First-principles data

When V10Si6C [P-31m] is calculated with PET-MAD-S 1.6 (machine-learned potential), the bulk modulus K is 189 GPa.